Relaxed structures from a DFT study of interstitial O near the interface of Al2O3 on Al0.25Ga0.75N(0001)

They can include metastable forms and reference structures, such as a clean host or a free molecule. Learned potentials proposed many of the starting structures, and made any amorphous part.

A periodic cell (Al142Ga112H8N150O159), relaxed in HSE06:
571
Lattice="11.037 11.47 0 -11.92 11.47 0 -0.3357 -0.4538 23.5157" pbc="T T T"
N -8.431 12.357 0.021
N 3.044 12.357 0.018
N 5.13 14.65 0.045
N 2.527 3.999 0.125
N -0.532 4.794 0.116
N -3.64 5.495 0.07
N 0.795 10.093 0.065
N -6.347 14.652 0.051
N 2.082 15.47 0.12
N -0.972 16.267 0.118
N -4.08 16.967 0.077
N 0.358 21.564 0.068
N 0.355 1.683 0.208
N 4.709 6.292 0.206
N -4.564 8.595 0.187
N 6.918 8.596 0.193
N -0.089 13.154 0.204
N -3.2 13.87 0.162
N 8.279 13.869 0.157
N 4.264 17.762 0.203
N 1.732 7.083 0.282
N -1.443 7.844 0.327
N -7.536 9.332 0.255
N 3.942 9.332 0.255
N -2.372 10.924 0.328
N 9.113 10.923 0.333
N -5.39 11.636 0.326
N 6.09 11.635 0.322
N 1.29 18.554 0.284
N -1.88 19.316 0.331
Al -6.751 12.931 0.734
Al 4.727 12.929 0.728
Ga -9.739 13.65 0.729
Ga 1.737 13.651 0.725
Ga -4.575 15.191 0.693
Ga 6.903 15.189 0.687
Ga -1.005 3.006 0.752
Ga 1.218 5.255 0.804
Ga -1.911 6 0.806
Ga -4.946 6.764 0.777
Al 3.484 7.575 0.847
Ga -8.916 10.627 0.763
Ga 2.561 10.625 0.759
Ga -0.529 11.341 0.805
Ga -1.447 14.479 0.754
Ga -7.603 15.938 0.77
Ga 3.873 15.936 0.765
Ga 0.777 16.727 0.806
Ga -2.35 17.472 0.812
Ga -5.385 18.236 0.784
Al 3.042 19.046 0.847
Ga -0.966 22.811 0.812
Ga 0.351 8.353 0.85
Ga -2.817 9.094 0.896
Ga 8.665 9.094 0.902
Al -5.819 9.838 0.864
Al 5.66 9.837 0.863
Al -3.642 12.19 0.887
Al 7.838 12.189 0.884
Ga -0.088 19.826 0.857
N -0.967 2.969 2.706
N 4.313 4.491 2.732
N -4.961 6.797 2.732
N 6.519 6.799 2.74
N 3.396 7.561 2.735
N 5.657 9.89 2.749
N -8.931 10.671 2.726
N 2.548 10.669 2.72
N -0.533 11.371 2.748
N -6.753 12.864 2.681
N 4.725 12.863 2.673
N -9.769 13.639 2.706
N 1.709 13.64 2.7
N -1.408 14.442 2.707
N -4.528 15.197 2.694
N 6.951 15.194 2.686
N 3.869 15.961 2.725
N 2.953 19.032 2.735
N 1.236 5.303 2.758
N -1.871 6.012 2.761
N 0.39 8.307 2.791
N -2.757 9.089 2.812
N 8.722 9.09 2.819
N -5.823 9.892 2.751
N 10.946 11.37 2.755
N -3.682 12.153 2.766
N 7.797 12.151 2.762
N 0.794 16.774 2.76
N -2.312 17.484 2.767
N -0.051 19.779 2.798
Ga 2.546 3.977 3.345
Ga -7.616 9.366 3.348
Ga 3.865 9.367 3.345
Al -5.422 11.653 3.343
Al 6.058 11.653 3.337
Al -8.48 12.402 3.343
Al 2.998 12.401 3.334
Ga -6.286 14.663 3.326
Ga 5.192 14.663 3.316
Ga 2.104 15.447 3.343
Ga 4.307 17.753 3.35
Ga 0.361 1.697 3.355
Ga -0.532 4.746 3.377
Ga -3.651 5.501 3.352
Ga 4.75 6.284 3.354
Al 1.679 7.044 3.372
Ga -1.413 7.804 3.377
Ga -4.528 8.575 3.399
Ga 6.95 8.579 3.406
Ga 0.807 10.115 3.392
Ga -2.316 10.886 3.387
Ga 9.161 10.889 3.394
Ga -0.079 13.169 3.35
Ga -3.188 13.948 3.352
Ga 8.289 13.945 3.35
Ga -0.973 16.219 3.381
Ga -4.092 16.973 3.36
Al 1.238 18.516 3.377
Ga -1.853 19.276 3.385
Ga 0.365 21.586 3.402
N -5.397 11.646 5.249
N 6.081 11.646 5.239
N 0.311 1.72 5.313
N -2.697 2.472 5.309
N 2.544 3.978 5.297
N -0.55 4.704 5.337
N -3.666 5.538 5.305
N -6.685 6.313 5.308
N 4.796 6.313 5.313
N 1.667 7.034 5.271
N -1.44 7.833 5.327
N -4.486 8.553 5.347
N -7.641 9.386 5.298
N 3.844 9.386 5.296
N -10.65 10.126 5.349
N 0.832 10.123 5.337
N -2.297 10.832 5.338
N 9.175 10.836 5.347
N -8.515 12.368 5.265
N 2.964 12.366 5.252
N -0.127 13.192 5.308
N -3.134 13.949 5.312
N -6.278 14.679 5.291
N 5.201 14.682 5.275
N 2.102 15.446 5.296
N -0.991 16.178 5.342
N -4.108 17.01 5.316
N 1.225 18.506 5.276
N -1.882 19.306 5.337
N 6.991 8.56 5.358
Ga 2.092 2.197 5.944
Al -0.977 2.957 5.94
Ga -4.065 3.729 5.91
Ga 4.317 4.507 5.893
Ga 1.222 5.255 5.947
Ga -1.874 6.022 5.915
Al -4.946 6.798 5.903
Al 6.534 6.804 5.91
Ga -8.047 7.581 5.918
Ga 3.43 7.583 5.91
Ga 0.35 8.326 5.93
Al -2.741 9.077 5.922
Al 8.738 9.083 5.932
Ga -5.843 9.853 5.902
Ga 5.635 9.866 5.912
Al -8.924 10.63 5.932
Al 2.556 10.63 5.919
Ga -0.52 11.388 5.95
Ga -3.619 12.148 5.908
Ga 7.845 12.147 5.922
Ga -6.746 12.895 5.911
Ga 4.736 12.897 5.896
Ga 1.658 13.662 5.941
Al -1.411 14.429 5.943
Ga -4.505 15.201 5.92
Ga 3.879 15.975 5.887
Ga 0.784 16.725 5.949
Ga -2.315 17.494 5.924
Ga -0.091 19.797 5.941
Ga -0.087 -0.083 5.964
N -0.985 2.906 7.849
N 4.269 4.499 7.836
N -4.939 6.791 7.789
N 6.542 6.804 7.799
N -2.718 9.086 7.817
N 8.761 9.095 7.828
N -5.881 9.855 7.844
N -8.901 10.61 7.837
N 2.58 10.607 7.82
N 4.724 12.911 7.848
N 3.831 15.963 7.828
N -0.05 -0.054 7.923
N 2.049 2.24 7.919
N -4.042 3.693 7.861
N 1.252 5.232 7.924
N -1.857 6.006 7.856
N -8.038 7.624 7.872
N 3.437 7.627 7.862
N 0.355 8.316 7.88
N 5.595 9.873 7.861
N -0.475 11.419 7.904
N -3.602 12.17 7.863
N 7.848 12.169 7.881
N -6.759 12.905 7.885
N 1.625 13.699 7.919
N -1.412 14.377 7.854
N -4.484 15.163 7.878
N 0.815 16.7 7.925
N -2.3 17.479 7.867
N -0.086 19.787 7.891
Ga -6.713 6.295 8.413
Ga 4.763 6.309 8.407
Ga -4.506 8.594 8.441
Ga 6.971 8.616 8.439
Ga -5.39 11.644 8.432
Ga -6.296 14.707 8.444
Ga 5.186 14.701 8.433
Al 0.319 1.692 8.536
Al -2.733 2.445 8.451
Al 2.569 3.979 8.482
Ga -0.569 4.715 8.498
Ga -3.631 5.511 8.461
Ga 1.687 7.058 8.503
Ga -1.41 7.784 8.499
Al -7.606 9.379 8.478
Al 3.868 9.38 8.467
Ga -10.658 10.094 8.547
Ga 0.827 10.092 8.528
Ga -2.251 10.867 8.472
Ga 9.202 10.882 8.499
Ga 6.065 11.66 8.501
Ga -8.549 12.402 8.519
Ga 2.961 12.392 8.506
Al -0.101 13.159 8.535
Al -3.16 13.917 8.452
Al 2.134 15.441 8.475
Ga -1.004 16.191 8.503
Ga -4.076 16.988 8.475
Ga 1.248 18.526 8.511
Ga -1.854 19.261 8.508
N -2.716 2.461 10.332
N -6.702 6.266 10.331
N 4.777 6.321 10.324
N -5.084 11.444 10.339
N -3.119 13.954 10.336
N 2.646 4.001 10.4
N -3.647 5.5 10.409
N -1.391 7.735 10.447
N -4.503 8.604 10.373
N 6.955 8.698 10.374
N -7.592 9.423 10.379
N 3.874 9.422 10.366
N -2.154 10.824 10.411
N 9.226 10.877 10.446
N 5.157 14.732 10.369
N -6.341 14.791 10.381
N 2.209 15.452 10.386
N -4.109 16.993 10.425
N 0.246 1.687 10.485
N -0.596 4.691 10.467
N 1.708 7.04 10.476
N -10.604 10.045 10.515
N 0.894 10.032 10.493
N 6.027 11.674 10.465
N -8.687 12.411 10.48
N 2.932 12.365 10.477
N -0.127 13.153 10.49
N -1.03 16.179 10.474
N 1.268 18.505 10.485
N -1.845 19.226 10.457
Ga -4.081 3.697 10.912
Ga 1.228 5.224 10.893
Ga -4.52 15.166 10.934
Ga 0.803 16.679 10.894
Al -1.053 2.94 11.04
Al 4.373 4.636 10.987
Ga -4.954 6.809 10.965
Ga 6.517 6.87 10.967
Ga -7.963 7.592 10.984
Ga 3.502 7.618 10.985
Ga -2.709 9.075 10.986
Ga 8.762 9.104 11.002
Al -5.825 9.834 11.013
Al 5.611 9.906 10.989
Ga -3.433 12.136 11.035
Ga 4.686 12.98 11.03
Al -1.441 14.419 11.037
Al 3.939 16.024 10.977
Ga 1.972 2.28 11.084
Ga 0.353 8.256 11.141
Al -8.897 10.625 11.133
Al 2.579 10.605 11.112
Ga 7.85 12.152 11.051
Ga 1.65 13.705 11.064
Ga -1.928 5.993 11.169
Ga -11.969 11.286 11.18
Ga -0.439 11.271 11.17
Ga -7.121 13.249 11.154
Ga -2.379 17.478 11.174
Ga -0.087 19.728 11.152
O -6.049 11.812 11.374
H -3.448 12.184 12.569
H 7.898 12.187 12.591
O 1.137 5.039 12.72
O -4.851 7.218 12.745
O 6.621 7.361 12.728
O -6.045 9.7 12.747
O 5.344 9.905 12.73
O 6.878 14.823 12.747
O 4.281 16.195 12.742
O -7.162 16.308 12.739
O 0.71 16.467 12.724
O -7.605 7.403 12.787
O 3.877 7.485 12.788
O -2.41 8.935 12.816
O -4.622 14.822 12.764
O -2.823 20.439 12.826
O -1.115 3.007 12.863
O -8.802 10.804 12.937
O 2.603 10.797 12.912
O 4.289 13.478 12.855
O -7.364 13.68 12.944
O -1.521 14.457 12.864
O 1.776 2.49 12.995
O -2.433 6.084 13.012
O -0.227 10.721 12.981
O 1.43 13.906 12.986
O -2.911 17.583 13.008
O -0.636 22.213 12.986
O 0.234 7.893 13.05
O -0.193 19.354 13.063
Al -3.302 7.607 13.552
Al 5.242 14.843 13.624
Al -3.738 19.129 13.566
Al -2.744 2.843 13.749
Al 0.439 3.634 13.686
Al -6.131 8.159 13.709
Al 5.333 8.288 13.699
Al -3.174 14.319 13.73
Al -6.278 14.936 13.659
Al 0.063 15.038 13.67
Al 3.977 6.043 13.836
Al 0.824 6.4 13.801
Al -7.191 10.621 13.757
Al 4.175 10.726 13.829
Al 3.526 17.435 13.82
Al 0.383 17.841 13.797
Al -0.904 9.199 13.935
Al -1.312 20.699 13.939
Al 2.873 13.635 13.988
Al -8.742 13.805 14.088
Al -10.312 11.21 14.215
Al 1.133 11.162 14.196
O -0.358 5.323 14.602
O 8.231 12.743 14.625
O -3.277 12.756 14.613
O -0.82 16.812 14.601
O 2.388 6.213 14.67
O 1.948 17.619 14.672
Al -2.144 5.682 14.815
O -4.497 8.491 14.754
O 6.978 8.566 14.759
O -6.432 11.858 14.756
O 5.088 11.87 14.825
O 3.693 15.016 14.847
Al -2.604 17.166 14.803
O -6.374 6.695 14.931
O 5.107 6.795 14.926
O -7.197 9.246 14.861
O 4.253 9.308 14.871
O -7.85 15.205 14.881
O -1.868 7.58 14.993
O 2.634 12.175 15.01
O -2.936 15.416 15.042
O -2.331 19.061 14.996
O 0.402 0.818 15.054
O -2.457 3.932 15.061
O 0.743 9.661 15.132
O -2.017 10.19 15.095
O 9.489 10.196 15.115
O -8.925 12.314 15.064
O -0.034 12.27 15.05
O -5.316 14.404 15.109
O 6.238 14.376 15.087
O 0.33 21.162 15.136
Al -1.788 11.916 15.249
Al 9.707 11.922 15.271
O 0.876 3.36 15.405
Al -4.932 12.55 15.397
Al 6.593 12.548 15.44
O 0.395 14.816 15.402
O -4.409 17.322 15.54
O -3.943 5.828 15.55
Al -3.479 9.514 15.822
Al 8.021 9.54 15.843
Al -4.964 7.203 16.023
Al 6.515 7.248 16.017
Al -3.981 4.121 16.193
Al -4.446 15.611 16.19
Al -7.466 12.236 16.315
Al -0.566 16.203 16.333
Al -0.105 4.742 16.35
Al 2.344 6.376 16.441
O -4.238 10.984 16.362
O 7.278 11.008 16.409
Al 4.061 12.224 16.36
Al 1.901 17.815 16.438
Al 0.554 1.926 16.55
Al -7.451 9.019 16.546
Al 0.088 13.391 16.549
Al 4.031 9.034 16.559
Al 3.907 15.334 16.594
Al -7.575 15.393 16.626
O -8.974 8.098 16.732
O 2.509 8.122 16.744
O -1.172 1.285 16.791
O -1.724 5.678 16.82
Al 0.98 9.125 16.781
O -1.635 12.754 16.766
O -2.182 17.149 16.816
Al 0.553 20.598 16.777
O 0.726 6.164 16.876
Al -1.827 7.463 16.911
O 0.288 17.599 16.888
Al -2.271 18.934 16.91
O -3.487 8.162 16.984
O -5.804 12.769 16.995
O 5.708 12.797 17.039
O -3.928 19.644 16.986
O 3.375 13.739 17.143
O -8.09 13.781 17.136
O -6.174 7.93 17.22
O 5.309 7.953 17.234
O 5.486 15.882 17.242
O 3.255 5.161 17.336
O -0.68 8.782 17.306
O -7.561 10.66 17.266
O 3.944 10.663 17.304
O -5.994 15.923 17.267
O 2.822 16.582 17.303
O -1.109 20.244 17.298
O -0.2 3.409 17.556
O -0.665 14.872 17.55
O -2.989 3.699 17.678
O -3.448 15.171 17.668
Al -4.777 11.731 17.886
Al 6.723 11.751 17.932
Al -2.335 13.847 17.943
Al -1.868 2.384 17.962
O -10.41 12.801 17.995
O 1.046 12.795 17.994
O -9.916 9.811 18.372
O 1.552 9.813 18.373
Al -2.4 5.241 18.564
O -3.458 12.552 18.619
Al -2.845 16.709 18.56
O 8.043 12.572 18.657
Al -8.646 13.718 18.813
Al 2.824 13.711 18.822
O -1.756 7.103 18.86
Al -6.423 7.582 18.945
O -2.194 18.577 18.854
Al 5.058 7.591 18.956
Al -1.21 9.216 18.978
Al -1.639 20.683 18.97
O -5.597 10.693 19.059
O 5.897 10.703 19.09
Al -10.402 11.395 19.103
Al 1.063 11.392 19.106
Al -6.033 16.03 19.088
Al 5.441 16.017 19.064
O 2.105 3.596 19.227
O -2.81 10.014 19.221
O 8.683 10.016 19.223
Al -7.417 10.569 19.19
Al 4.074 10.574 19.217
O -0.652 10.93 19.189
O 1.652 15.057 19.221
Al 2.475 16.688 19.25
O -1.077 22.397 19.184
Al 0.278 3.359 19.341
Al 2.915 5.234 19.263
O 4.642 5.932 19.342
O -7.748 8.731 19.254
O 3.73 8.736 19.272
Al -0.182 14.821 19.332
O 4.198 17.39 19.313
O 1.671 6.571 19.371
O 1.237 18.033 19.362
O -0.926 2.062 19.487
O -0.837 4.838 19.503
Al 1.93 8.375 19.532
O -8.525 12.004 19.463
O 2.943 12 19.471
O -1.402 13.532 19.475
O -7.135 14.67 19.546
O 4.337 14.665 19.54
O -1.283 16.307 19.499
Al 1.493 19.837 19.528
O -3.956 5.119 19.581
Al -2.105 11.858 19.558
Al 9.4 11.861 19.57
O -4.387 16.591 19.592
Al -0.193 6.574 19.698
Al -4.391 9.608 19.724
Al 7.105 9.606 19.731
Al -0.632 18.039 19.69
O -5.001 8.016 19.811
O 6.485 8.018 19.818
O 0.102 8.432 19.961
O -0.333 19.897 19.955
O -10.341 11.129 21.021
O 1.128 11.129 21.022
O 0.54 3.524 21.224
O 3.032 5.042 21.187
O -7.508 10.529 21.183
O 3.971 10.535 21.191
O -5.216 13.472 21.235
O 6.263 13.474 21.229
O 0.09 14.983 21.218
O 2.59 16.506 21.177
O -9.441 8.59 21.346
O 2.035 8.595 21.35
O -2.654 11.996 21.288
O 8.841 11.997 21.295
O -8.52 13.67 21.436
O 2.954 13.672 21.432
Al -6.703 14.324 21.428
Al 4.774 14.325 21.426
O 5.34 16.149 21.425
O -6.132 16.151 21.426
O -2.554 3.765 21.48
Al -3.899 5.044 21.518
O -0.68 6.286 21.459
O -4.266 9.679 21.496
O 7.229 9.677 21.502
O -2.994 15.234 21.488
Al -4.333 16.517 21.526
O -1.116 17.754 21.456
O -3.475 6.844 21.609
O -6.671 7.559 21.601
O 4.814 7.565 21.609
O -1.473 9.197 21.628
Al 0.46 9.522 21.631
Al -8.742 11.845 21.551
Al 2.728 11.846 21.55
O -3.91 18.316 21.616
O -1.901 20.667 21.631
Al 0.026 20.992 21.631
Al -0.896 4.462 21.712
Al 1.784 15.021 21.749
Al -1.336 15.931 21.713
Al 2.233 3.553 21.755
Al 4.462 5.816 21.849
Al -4.869 7.993 21.756
Al 6.616 7.995 21.763
Al -3.6 13.509 21.782
Al 7.88 13.508 21.776
Al 4.014 17.282 21.85
Al -7.819 8.926 21.903
Al 3.659 8.927 21.904
Al -1.865 7.459 22.017
Al -2.751 10.394 22.023
Al 8.742 10.394 22.029
Al -2.297 18.929 22.019
H 0.015 1.206 22.704
H -0.43 12.681 22.7
H 1.367 6.652 22.779
H -5.696 11.164 22.817
H 5.784 11.161 22.813
H 0.922 18.124 22.781
